Calculated properties

Task: estimate the optB88-vdW result for 1T-PtS2 (-1.5% biaxial strain in the (10-10) plane).
Answer: E_strained − E_unstrained 3.070 meV/atom and mean in-plane normal stress in the tension-positive convention -1.758 GPa

Task: estimate the DFT-r2SCAN result for L12 Pt3Sn [Pm-3m] (+1% biaxial strain in the (111) plane, other dimensions held).
Answer: electronic density of states near the Fermi level (within about 0.2 eV) 0.297 states/eV per atom, average Fermi velocity 3.117 10⁵ m/s, E_strained − E_unstrained 4.868 meV/atom and mean in-plane normal stress in the tension-positive convention 4.612 GPa

Q: What does DFT-r2SCAN give for Pt2Te [P63/mmc] (+4.5% uniaxial strain along [1-100])?
A: The a-axis length is 4.027 Å, the unit-cell edge length c is 8.702 Å, the ρ is 14.52 g/cm³, the average nearest-neighbor distance is 2.701 Å, the shortest Pt–neighbor distance in the first coordination shell is 2.701 Å and the largest Pt–ligand distance in the first coordination shell is 2.879 Å.

Q: What does vdW-DF3-opt1 give for hexagonal PdHfSi [P-6m2, hexagonal]?
A: The electronic density of states near the Fermi level (within about 0.4 eV) is 0.390 states/eV per atom.

Q: What does DFT-r2SCAN give for tetragonal AuRb5I4 [I4/mmm, tetragonal]?
A: The electron effective mass m* is 0.62 m_0.

Q: What does mBJ give for monoclinic PtLi2K2O4 [C2/m, monoclinic] (+1% uniaxial strain along [001])?
A: The calculated E_gap is 2.32 eV.

Q: What does r²SCAN+SOC give for cubic Ag3Cu [Pm-3m, cubic]?
A: The electronic density of states near the Fermi level (within about 0.2 eV) is 0.258 states/eV per atom.

Task: estimate the WC result for cubic ZnPtHfMg [F-43m, cubic] (at 15 GPa).
Answer: electronic density of states near the Fermi level (within about 0.2 eV) 0.399 states/eV per atom and average Fermi velocity 4.137 10⁵ m/s

Q: What does DFT-HSE06 give for orthorhombic MnMo2Ta [Immm, orthorhombic]?
A: The v_t (polycrystal) is 3.260 km/s and the Debye temperature from elastic constants is 440.1 K.

Task: estimate the DFT-r2SCAN result for monoclinic RhNb [P2/m, monoclinic].
Answer: shortest Rh–neighbor distance in the first coordination shell 2.732 Å and largest Rh–ligand distance in the first coordination shell 2.912 Å

Q: What does optPBE-vdW give for KIO3 [R3c]?
A: The calculated E_gap is 2.69 eV.
Experimentally, KIO3 (P1) has an optical gap of 4.02 eV (single crystal, 298 K, optical absorption edge).

Task: estimate the HSE06+D3(BJ) result for orthorhombic GaInS2Se [Cmc21, orthorhombic].
Answer: volume 22.4 Å³ per atom